DFT results

Q: What does AM05 give for Cd3ZnO4 (Cmmm)?
A: The volume per atom is 12.2 A^3/atom.